Ni3Zn2PtCu9 (space group Cm) was studied in DFT (PBEsol), where its density of states within about 0.4 eV of the Fermi level equals 0.532 states/eV per atom. Mo3Co2NiSi3 (space group P3m1) (-2% uniaxial strain along [1-100]) was studied in DFT (r2SCAN), where its lattice constant a equals 3.751 Å, its lattice constant c equals 10.23 Å, its density equals 7.193 g/cm³, its mean distance to the nearest neighbour equals 2.326 Å, its shortest distance from Si to its first shell of neighbours equals 2.255 Å and its longest distance from Si to its first shell of neighbours equals 2.841 Å. NiAs-type NbS (space group P63/mmc) was studied in WC, where its density of states within about 0.2 eV of the Fermi level equals 0.667 states/eV per atom and its mean Fermi velocity equals 5.379 10⁵ m/s. Within hybrid DFT (HSE06), CoGa₂Hf (space group Cmcm, #63) (+2% biaxial strain in the (100) plane, other dimensions held) is found to have a density of states within about 0.2 eV of the Fermi level of 0.330 states/eV per atom.